rev-vdW-DF2 gives the fragmentation of adsorbed SiF<sub>2</sub>N(CH<sub>3</sub>)<sub>2</sub> into N(CH<sub>3</sub>)<sub>2</sub> and SiF<sub>2</sub> adspecies on Si-terminated Mo<sub>3</sub>Si(110) a N-Si bond length in the transition state (breaking bond) of 2.93 Å, a ν‡ (magnitude of the imaginary frequency, fixed slab) of 74 1/cm, a net Bader charge of the adsorbate at the transition state of -0.83 e and a ZPE correction to the forward barrier of -0.08 eV.
rev-vdW-DF2 predicts that SiBr<sub>2</sub>N(CH<sub>3</sub>)<sub>2</sub>* → N(CH<sub>3</sub>)<sub>2</sub>* + SiBr<sub>2</sub>* on the Si-terminated C49-TiSi<sub>2</sub>(021) surface (a < c < b) has a N-Si bond length in the transition state (breaking bond) of 2.70 Å, a ν‡ (magnitude of the imaginary frequency, fixed slab) of 120 1/cm, a net Bader charge of the adsorbate at the transition state of -0.91 e and a ZPE correction to the forward barrier of -0.05 eV.
rev-vdW-DF2 predicts that the dissociation of adsorbed SiH<sub>2</sub>N(CH<sub>3</sub>)<sub>2</sub> into adsorbed N(CH<sub>3</sub>)<sub>2</sub> and SiH<sub>2</sub> on the Si-terminated (112) surface of tetragonal WSi<sub>2</sub> has a N-Si bond length in the transition state (breaking bond) of 2.41 Å, a ν‡ (magnitude of the imaginary frequency, fixed slab) of 81 1/cm, a net Bader charge of the adsorbate at the transition state of -0.45 e and a ZPE correction to the forward barrier of -0.03 eV.
rev-vdW-DF2 predicts that the decomposition of adsorbed SiN(C(CH<sub>3</sub>)(NCH<sub>3</sub>))(CH<sub>3</sub>) to adsorbed Me-amd and an adsorbed silicon atom on Ni(111) (Me-amd: N,N'-dimethylacetamidinate) has a N-Si bond length in the transition state (breaking bond) of 2.38 Å, a ν‡ (magnitude of the imaginary frequency, fixed slab) of 132 1/cm, a net Bader charge of the adsorbate at the transition state of 0.21 e and a ZPE correction to the forward barrier of -0.04 eV.
rev-vdW-DF2 predicts that the fragmentation of adsorbed SiClN(CH<sub>3</sub>)<sub>2</sub> into N(CH<sub>3</sub>)<sub>2</sub> and SiCl adspecies on Si-terminated NiSi<sub>2</sub>(111) has a N-Si bond length in the transition state (breaking bond) of 2.74 Å, a ν‡ (magnitude of the imaginary frequency, fixed slab) of 90 1/cm, a net Bader charge of the adsorbate at the transition state of -0.65 e and a ZPE correction to the forward barrier of -0.06 eV.
rev-vdW-DF2 gives the reaction SiN(CH3)2* + H* → HN(CH3)2* + Si* on Ni-terminated δ-Ni2Si(100) (axes b < a < c) a N-Si bond length in the transition state (breaking bond) of 2.00 Å, a N-H bond length in the transition state (forming bond) of 1.39 Å, a ν‡ (magnitude of the imaginary frequency, fixed slab) of 1066 1/cm, a net Bader charge of the adsorbate at the transition state of 0.28 e and a ZPE correction to the forward barrier of -0.02 eV.
rev-vdW-DF2 predicts that SiN(CH<sub>3</sub>)<sub>2</sub>(ads) → N(CH<sub>3</sub>)<sub>2</sub>(ads) + Si(ads) on Si-terminated TaSi<sub>2</sub>(10-12) has a N-Si bond length in the transition state (breaking bond) of 2.82 Å, a ν‡ (magnitude of the imaginary frequency, fixed slab) of 55 1/cm, a net Bader charge of the adsorbate at the transition state of -0.79 e and a ZPE correction to the forward barrier of -0.04 eV.
rev-vdW-DF2 predicts that SiH<sub>2</sub>N(CH<sub>3</sub>)<sub>2</sub>* → N(CH<sub>3</sub>)<sub>2</sub>* + SiH<sub>2</sub>* on Mo(110) has a N-Si bond length in the transition state (breaking bond) of 2.59 Å, a ν‡ (magnitude of the imaginary frequency, fixed slab) of 107 1/cm, a net Bader charge of the adsorbate at the transition state of -0.69 e and a ZPE correction to the forward barrier of -0.07 eV.
rev-vdW-DF2 gives the fragmentation of adsorbed SiCl<sub>3</sub>N(CH<sub>3</sub>)<sub>2</sub> into N(CH<sub>3</sub>)<sub>2</sub> and SiCl<sub>3</sub> adspecies on Si-terminated NbSi<sub>2</sub>(10-12) a N-Si bond length in the transition state (breaking bond) of 2.46 Å, a ν‡ (magnitude of the imaginary frequency, fixed slab) of 129 1/cm, a net Bader charge of the adsorbate at the transition state of -1.06 e and a ZPE correction to the forward barrier of -0.06 eV.
rev-vdW-DF2 predicts that the cleavage of adsorbed SiIN(C(CH<sub>3</sub>)(NCH<sub>3</sub>))(CH<sub>3</sub>) into surface-bound N,N'-dimethylacetamidinate and SiI on the silicon-terminated (011) face of IrSi (axes chosen so that b < a < c) (Me-amd: N,N'-dimethylacetamidinate) has a N-Si bond length in the transition state (breaking bond) of 2.44 Å, a ν‡ (magnitude of the imaginary frequency, fixed slab) of 81 1/cm, a net Bader charge of the adsorbate at the transition state of -0.14 e and a ZPE correction to the forward barrier of -0.06 eV.
rev-vdW-DF2 predicts that the dissociation of adsorbed SiIN(CH<sub>3</sub>)<sub>2</sub> into adsorbed N(CH<sub>3</sub>)<sub>2</sub> and SiI on the Si-terminated (112) surface of tetragonal MoSi<sub>2</sub> has a N-Si bond length in the transition state (breaking bond) of 2.43 Å, a ν‡ (magnitude of the imaginary frequency, fixed slab) of 44 1/cm, a net Bader charge of the adsorbate at the transition state of -0.73 e and a ZPE correction to the forward barrier of -0.04 eV.
rev-vdW-DF2 gives SiN* + * → N* + Si* on Al-terminated Al<sub>3</sub>Ta(110), with * a surface site a N-Si bond length in the transition state (breaking bond) of 2.59 Å, a ν‡ (magnitude of the imaginary frequency, fixed slab) of 120 1/cm, a net Bader charge of the adsorbate at the transition state of -2.99 e and a ZPE correction to the forward barrier of -0.02 eV.
rev-vdW-DF2 gives the elementary step SiCl<sub>2</sub>N(C(CH<sub>3</sub>)(NCH<sub>3</sub>))(CH<sub>3</sub>)* → SiCl<sub>2</sub>* + Me-amd* on the silicon-terminated (111) surface of CoSi<sub>2</sub> (Me-amd: N,N'-dimethylacetamidinate) a N-Si bond length in the transition state (breaking bond) of 2.47 Å, a ν‡ (magnitude of the imaginary frequency, fixed slab) of 128 1/cm, a net Bader charge of the adsorbate at the transition state of -0.54 e and a ZPE correction to the forward barrier of -0.01 eV.
rev-vdW-DF2 gives the elementary step SiH<sub>2</sub>N(CH<sub>3</sub>)<sub>2</sub>(ad) → N(CH<sub>3</sub>)<sub>2</sub>(ad) + SiH<sub>2</sub>(ad) on TiSi(210) terminated by Si atoms (axis order b < c < a) a N-Si bond length in the transition state (breaking bond) of 2.82 Å, a ν‡ (magnitude of the imaginary frequency, fixed slab) of 75 1/cm, a net Bader charge of the adsorbate at the transition state of -0.75 e and a ZPE correction to the forward barrier of -0.08 eV.